Zr₂GaSe₃S (space group C2/m) / DFT (r2SCAN) (remark: doubtful: it includes the strain energy of another functional's geometry) / enthalpy of mixing ΔH_mix from the P2/m end members Zr₂GaSe₄ and Zr₂GaS₄: 3.583 meV atom⁻¹